Within r²SCAN, tetragonal MgNbPt2 [P4/mmm] is found to have a volume of 15.8 A^3/atom.

Tantalum-site manganese in orthorhombic TaIrSi [Pnma] (1 out of 8) was studied in PBEsol+DMFT, where its largest long-lived d-shell local moment in the paramagnetic state equals 3.100 μB and its largest instantaneous d-electron local moment equals 3.361 μB.

Within HSE06, an ultrathin sheet of orthorhombic GeO [Imm2] (1L nanosheet) is found to have a computed band gap Eg of 3.82 eV.

A neutral missing lithium atom (6-fold site) in monoclinic Li2CrCl4 [C2/c] (supercell of 28 atoms) was studied in DD-RSH-CAM (remark: not the ground state; doubtful), where its computed width of the largest electronic gap close to EF equals 4.414 eV.